| compound | space group | case | theory | result |
|---|---|---|---|---|
| (11-20) V4InAlC2 surface | P-6m2 | film thickness 4.4 Å | r2SCAN | mean nearest-neighbour distance 2.133 Å; separation of the film's two opposite outermost atomic planes 3.239 Å; shortest interatomic distance 1.905 Å |
| SnGe7C2 | I-4m2 | (100) surface, 3.7 Å film | PBEsol | mean nearest-neighbour distance 2.179 Å; separation of the film's two opposite outermost atomic planes 3.344 Å; shortest interatomic distance 1.874 Å |
| (110) Ta8Nb3 surface | C2/m | film thickness 8.9 Å | r2SCAN | mean nearest-neighbour distance 2.728 Å; separation of the film's two opposite outermost atomic planes 7.858 Å; shortest interatomic distance 2.627 Å |
| (110) IrPdCuGa surface | F-43m | film thickness 10.6 Å | r2SCAN | mean nearest-neighbour distance 2.551 Å; separation of the film's two opposite outermost atomic planes 8.615 Å; shortest interatomic distance 2.503 Å |
| FeNi4 | - | (100) film, approximately 7 Å thick, {211} in cubic notation, with palladium replacing the outermost nickel | PBEsol | mean nearest-neighbour distance 2.419 Å; vertical distance between the top and bottom atoms 6.630 Å; nearest-neighbour distance from a substitution site to the rest of the slab 2.500 Å |
| Cs4PtO4 | - | (010) film, thickness ≈ 13 Å, indices referred to the ordered cell, Se substituted for the outermost O | PBEsol | mean nearest-neighbour distance 2.396 Å; vertical distance between the top and bottom atoms 14.00 Å; nearest-neighbour distance from a substitution site to the rest of the slab 2.488 Å |
| V2Se | P4/nmm | sheet, 1 layer | r²SCAN+D3(BJ) | mean nearest-neighbour distance 2.540 Å; vertical distance between the top and bottom atoms 6.624 Å; cell parameter a 3.129 Å |
| (100) TiTaCu surface | P4/nmm | film thickness 4.8 Å | r2SCAN | mean nearest-neighbour distance 2.604 Å; separation of the film's two opposite outermost atomic planes 2.924 Å; shortest interatomic distance 2.512 Å |
| Sr2CaIr | Pnma | (010) surface, 14.5 Å film | r2SCAN | mean nearest-neighbour distance 2.962 Å; separation of the film's two opposite outermost atomic planes 13.19 Å; shortest interatomic distance 2.806 Å |
| (101) VCr4Al surface | P4/mmm | film thickness 8.2 Å | PBEsol | mean nearest-neighbour distance 2.335 Å; separation of the film's two opposite outermost atomic planes 6.877 Å; shortest interatomic distance 2.147 Å |
| RbK2I3 | Immm | (010) surface, 10.7 Å film | HSE06 | mean nearest-neighbour distance 3.576 Å; separation of the film's two opposite outermost atomic planes 7.385 Å; shortest interatomic distance 3.525 Å |
| (010) Ni2AuAgSn4 surface | C2/m | film thickness 8.2 Å | r2SCAN | mean nearest-neighbour distance 2.581 Å; separation of the film's two opposite outermost atomic planes 6.299 Å; shortest interatomic distance 2.527 Å |